DFT results

CdPb4S3Se2 [No. 160], (11-20) surface plane, t_film = 4.2 Å by PBEsol → surface energy 0.24 J/m²
Nb4N5 (niobium nitride) [No. 87], (110) surface plane, t_film = 14.5 Å by PET-OMat-S (machine-learned potential) → surface energy 1.95 J/m²